Simulation summary

MgNiCoF6 in P-31c; HSE06; largest unsigned sphere-projected magnetic moment among cobalt sites 2.65 μ_B; largest unsigned sphere-projected magnetic moment among nickel sites 1.78 μ_B
Zr2Cu3Zn4 in Fmmm; r2SCAN; interband ε_2 at 0.5 eV 70; interband ε_2 at 0.75 eV 59; interband ε_2 at 1 eV 50; interband ε_2 at 1.25 eV 40; interband ε_2 at 1.5 eV 36; interband ε_2 at 2 eV 27
LiCeTiO4 in P4/nmm; r²SCAN+U; in-plane (ab) hole effective mass 2.7 mₑ
C5H6O4S3 in C2/c; HSE06; theoretical minimum direct band gap 3.37 eV; theoretical band gap with SOC 3.23 eV
BaAuAl2 in R-3m; r2SCAN; reflectivity (450 nm) 39 %; reflectivity (550 nm) 35 %; reflectivity (633 nm) 41 %; reflectivity (650 nm) 41 %
GdZnSn2 in P4/nmm; r2SCAN; electronic density of states at the Fermi level N(E_F) 0.36 per eV per atom
Co3Pt12Zn in P4/mmm; r2SCAN; net magnetic moment μ 0.56 μB per atom
Mg2Rh3In5 in C2/c; r2SCAN; mean Bader charge on magnesium atoms 1.53 e; mean Bader charge on rhodium atoms -1.26 e; mean Bader charge on indium atoms 0.14 e
BaCu2S3 in Immm; r2SCAN; Drude plasma energy ħΩ_p 3.82 eV; root-mean-square Fermi velocity 4.85 ×10⁵ m/s; interconnect figure of merit ρλ 18.1 ×10⁻¹⁶ Ω m²; ħω_p,min 2.04 eV; ω_p,max 5.68 eV; resistivity–mean free path product along the best axis 9.53 ×10⁻¹⁶ Ω m²
Sc3NiRh2Sn3 in P-62m; r2SCAN; ε′(633 nm) 8.1; imaginary part of the dielectric function at 633 nm 21
Sm3Fe5O12 in Ia-3d; r²SCAN+U; Pugh's ductility index (B/G) 2.17; longitudinal sound velocity v_L 6.53 km/s; transverse sound velocity 3.49 km/s; mean sound velocity v_m 3.90 km/s; characteristic Debye temperature Θ 502 K; κ_min 1.4 W/m-K
HfTiPd2 in P4/mmm; r2SCAN; ⟨V_Bader⟩(Hf) 14.2 Å3; ⟨V_Bader⟩(Ti) 11.4 Å3; ⟨V_Bader⟩(Pd) 20.6 Å3
AuIn6Sn2 in P-62m; r2SCAN; interband ε_2 at 3 eV 8.3; interband ε_2 at 5 eV 2.1
ScZr2Ru4Ga in R-3m; r2SCAN; ⟨V_Bader⟩(Sc) 9.7 Å3; ⟨V_Bader⟩(Zr) 12.6 Å3; ⟨V_Bader⟩(Ru) 20.0 Å3; ⟨V_Bader⟩(Ga) 13.3 Å3
Sc5RuAu4 in P4/mmm; r2SCAN; interband ε_2 at 0.5 eV 51; interband ε_2 at 0.75 eV 19; interband ε_2 at 1 eV 14; interband ε_2 at 1.25 eV 17; interband ε_2 at 1.5 eV 9.8; interband ε_2 at 2 eV 8.7
Rb2Na3IO6 in C2/m; r2SCAN; mean atomic volume 15.1 Å³/atom